First-principles data

At the r²SCAN+rVV10 level, Sn2TeI2 [R-3m] shows an E_f of -0.41 eV atom⁻¹.